According to r2SCAN meta-GGA, substitutional zinc on the gallium site neighboring substitutional nitrogen on the oxygen site (Zn_Ga–N_O) in beta-gallium sesquioxide (C2/m, monoclinic) (charge +3, at a 4-fold site of Ga and a 3-fold site of O, C1 but nearly Cs symmetry, local vibrational mode: the highest of 2) (remark: its lab check passed, but had no case like this) has a harmonic wavenumber of 1021 cm-1 and a harmonic wavenumber (¹⁵N in place of ¹⁴N at the defect's N) of 1001 cm-1.

At the ωB97M-V/SMD//B3LYP-D4 with no outer waters level, aqueous [Au(C5H7O2)(OH)]⁻ (linear, singlet, ligand bound by 1 C; ligand, in any protonation state: acetylacetonate) shows a Wiberg bond order from Au to the ligand's C of 0.40 and a Wiberg bond order from Au to hydroxide of 0.38.

According to HSE06 hybrid DFT, a Si vacancy near the interface of nitrided SiO2 on Si(110) (2.7 Å into the Si from interface 1, at a site bonded to 4 Si) (remark: one site in one model; a nearby site is lower; a lower state of another sort isn't counted; the defect moves or rebonds away from this site; includes a wider rearrangement of the stack; its rebonding leaves an atom further out short of a bond; not converged with the cell's size; this method missed its lab check) has an effective correlation energy U (charge +1) of 0.42 eV and an effective correlation energy U (charge 0) of 0.98 eV.

At the r2SCAN+rVV10 level, a wurtzite-phase Al0.86Sc0.14N (0001) layer between two grounded N-terminated WN (0001) contacts (8 cation planes thick, ordered alloy with zigzag chains of the rarer cation, NiAs-type WN strained to fit the film, abrupt single-domain model, at the interface that the polarization points away from) (remark: not checked against measurements; an electrode reconstructed) shows a distance from the film's outermost cations to the electrode's first plane of 2.14 Å, a buckling of the electrode's first plane of 0.18 Å, a Bader charge of the nearer half of the electrode of -2.47 e/nm², a mean Bader charge of the film's outermost N of -1.63 e and a greatest height of the film's N beyond its outermost cations of 0.70 Å.

At the binary-encounter-Bethe (BEB) theory on G0W0 levels//ωB97X-D3(BJ) level, gaseous GeMe3(CH2tBu) (name: trimethyl(neopentyl)germane) (remark: not checked against measurements) shows a total electron-impact ionization cross section at 10 eV of 0.0291 Å², a total electron-impact ionization cross section at 12 eV of 0.851 Å², a total electron-impact ionization cross section at 15 eV of 3.72 Å², a total electron-impact ionization cross section at 20 eV of 10.5 Å², a total electron-impact ionization cross section at 30 eV of 20.0 Å² and a total electron-impact ionization cross section at 50 eV of 27.3 Å².

At the HSE06 hybrid DFT level, the SiO2/4H-SiC(11-20) interface with one nearby C atom replaced by Si (2.0 Å into the 4H-SiC from interface 1, at a site bonded to 4 Si) (remark: one site in one model) shows a net spin moment (charge state +2) of 0.00 μB, a length of the Si atom's shortest bond, to C (charge state +2) of 1.903 Å and an intrinsic atomic orbital (IAO) charge of the Si atom (charge state +2) of 0.30 e.

According to rev-vdW-DF2 with spin-orbit coupling, a 6-layer stack of BN in Ab Ca Bc Ca Ab Bc stacking (sites lettered from the bottom, anions in capitals) (remark: not checked against measurements) has a share of the conduction band minimum on layer 5 from the bottom of 38 % and a share of the conduction band minimum on layer 6 from the bottom of 32 %.

At the HSE06 hybrid DFT level, Mg on Al's site next to a vacancy of Al in wurtzite AlN (P63mc) (charge -1, spin 3/2, about Cs symmetry, nucleus: N with 2 Al at 1.83 Å and 1 Mg at 2.02 Å, with the most spin) shows a net p spin on the atom (in its PAW sphere) of 0.506 electrons.